DFT results

zincblende indium antimonide, Cd substitutional on In, substitution level 1/16 by DFT-LDA (remark: doubtful: it includes the strain energy of another functional's geometry) -> substitution energy 0.54 eV
orthorhombic alumina (Al2O3) (Pbcn), Te substitutional on Al, substitution level 1/16 by DFT (PBEsol) -> substitution energy 9.61 eV
tetragonal SrCuGe (P4/nmm), Li substitutional on Cu, substitution level 1/8 by HSE06 hybrid DFT (remark: doubtful: it includes the strain energy of another functional's geometry) -> substitution energy -0.22 eV
hexagonal CaNi3Si2 (P6/mmm), Zr substitutional on Ca, substitution level 1/6 by r2SCAN meta-GGA -> substitution energy -0.44 eV
rhombohedral Y8CSe3S4 (R-3m), La substitutional on Y (next to 3 S and 3 Se), substitution level 1/16 by HSE06 hybrid DFT -> substitution energy -0.07 eV
SrCuO2 (Cmcm), Mn substituting for Cu, 1 in 8 by DFT (PBEsol) -> substitution energy -1.59 eV
tetragonal Ba4Rh2Ag (I-42d), Cu substitutional on Ag, substitution level 1/4 by HSE06 hybrid DFT -> substitution energy 0.43 eV
triclinic Ge6SSe3Te2 (P1), Bi substitutional on Te (site 2 of 2), substitution level 1/8 by DFT (PBEsol) (remark: doubtful: the cells may differ in a second way, such as a distortion that only some of them made, so their differences needn't come from the stated change) -> substitution energy 1.13 eV
CdSiP2 (I-42d), Ta substituting for Cd, 1 in 10 by MACE-MPA-0+D3(BJ) (machine-learned potential) -> substitution energy 1.15 eV
orthorhombic ZrNiSi (Imm2), Nb substitutional on Zr (site 1 of 2), substitution level 1/8 by rev-vdW-DF2 (remark: doubtful: it includes the strain energy of another functional's geometry) -> substitution energy 0.68 eV
monoclinic Sr3Au4Al2 (C2/m), Pt substitutional on Au (3-fold site), substitution level 1/12 by DFT (PBEsol) -> substitution energy -0.51 eV
tetragonal Y2Co4GaGe3 (P-4m2), In substitutional on Ga, substitution level 1/4 by DFT (PBEsol) -> substitution energy 1.11 eV
tetragonal Zr5Te4 (I4/m), Bi substitutional on Zr (12-fold site), substitution level 1/15 by HSE06 hybrid DFT (remark: doubtful: it includes the strain energy of another functional's geometry) -> substitution energy 1.09 eV
tetragonal Cu2ZnAsS4 (I-42m), Te substitutional on S, substitution level 1/16 by TM (remark: doubtful: it includes the strain energy of another functional's geometry) -> substitution energy 0.57 eV
rhombohedral Cu3NbS3Se (R3m), Mg substitutional on Cu, substitution level 1/12 by r2SCAN meta-GGA -> substitution energy -0.25 eV
LiNbO3-type ZnTiO3 (R3c), Ni substituting for Ti, 1 in 8 by r2SCAN meta-GGA -> substitution energy 8.11 eV
orthorhombic Hg3ZnS2Se2 (Cmm2), Bi substitutional on Zn, substitution level 1/4 by r2SCAN meta-GGA (remark: doubtful) -> substitution energy 2.13 eV
In2Ga2P3As (Fmm2), Sn substituting for Ga, 1 in 8 by HSE06 hybrid DFT (remark: doubtful: it includes the strain energy of another functional's geometry) -> substitution energy 1.81 eV
hexagonal TiCoSi (P-62m), Bi substitutional on Co, substitution level 1/9 by mBEEF (remark: doubtful: it includes the strain energy of another functional's geometry) -> substitution energy 3.76 eV
CaLaAuZn (F-43m), Ag substituting for Au, 1 in 8 by MACE-MPA-0 (machine-learned potential) -> substitution energy 0.98 eV
rhombohedral Ta8Ge5 (R-3m), Sn substitutional on Ge (12-fold site), substitution level 1/10 by r2SCAN meta-GGA -> substitution energy 1.26 eV
Hf2SnSe6, Pb substitutional on Sn in a sheet, substitution level 1/4 by HSE06 hybrid DFT -> substitution energy 1.13 eV
tetragonal Cs3RbBr4 (I4/mmm), Na substitutional on Rb, substitution level 1/5 by r2SCAN meta-GGA -> substitution energy 0.82 eV
tetragonal TiPtAl5 (P4/mmm), Ge substitutional on Al (12-fold site), substitution level 1/20 by HSE06 hybrid DFT -> substitution energy 0.77 eV